BLYP run on CaMg5Ga2(010) surface (Immm), d_slab = 12.6 Å (remark: doubtful: it includes the strain energy of another functional's geometry) finished: surface energy γ = 0.54 J m⁻²
DFT-PBEsol run on Ga3NAsSb(010) surface (Cm), d_slab = 3.8 Å finished: surface energy γ = 0.39 J m⁻²
PET-OMAD-S (machine-learned potential) run on LiAgC2(11-20) surface (P-6m2), d_slab = 3.8 Å finished: surface energy γ = 0.23 J m⁻²
DFT-PBEsol run on TiMo11 (Cmmm), (010) surface, 13.2 Å film finished: surface energy γ = 3.10 J m⁻²
HSE03 run on TaNbGe(001) surface (Pnma), d_slab = 4.2 Å (remark: doubtful: it includes the strain energy of another functional's geometry) finished: surface energy γ = 2.35 J m⁻²
DFT-HSE06 run on RhPt3(100) surface (I4/mmm), d_slab = 3.9 Å (remark: doubtful: it includes the strain energy of another functional's geometry) finished: surface energy γ = 2.16 J m⁻²
PET-MAD-S 1.6 (machine-learned potential) run on Pd8Te(110) surface (I4/mmm), d_slab = 11.7 Å finished: surface energy γ = 1.67 J m⁻²
DFT-r2SCAN run on SrSbS2I(010) surface (P21/m), d_slab = 7.9 Å (remark: doubtful: it includes the strain energy of another functional's geometry) finished: surface energy γ = 0.28 J m⁻²
MACE-MPA-0 (machine-learned potential) run on Ni4AgAl5(110) surface (P4/mmm), d_slab = 6.1 Å finished: surface energy γ = 1.36 J m⁻²
DFT (LDA) run on IrIn2O6(100) surface (Pnnm), d_slab = 10.0 Å (remark: doubtful: it includes the strain energy of another functional's geometry) finished: surface energy γ = 0.92 J m⁻²
DFT-PBEsol run on Pt2GaSi(001) surface (P21/m), d_slab = 12.5 Å finished: surface energy γ = 1.50 J m⁻²
optB88-vdW run on NbMo3(0001) surface (R-3m), d_slab = 4.6 Å (remark: doubtful: it includes the strain energy of another functional's geometry) finished: surface energy γ = 3.07 J m⁻²